DFT results

## TiPd6Cu2 (C2/m)
DFT-r2SCAN results
unscreened plasma energy of free electrons: 3.58 eV
least unscreened plasma energy over polarisations: 3.19 eV
plasmonic quality −ε1/ε2 at 633 nm: 0.42
sunlight absorbed by an opaque piece: 34 %
daylight through a 10 nm film: 18 %
width of hyperbolic range: 0.00 eV